Q: What does B2GP-PLYP-D3(BJ)//ωB97X-D3(BJ) give for PtCl(CO)2 → PtCl(CO) + CO (gas phase) (remark: not checked against measurements)?
A: The energy required to break the bond at T = 0 K is 1.09 eV.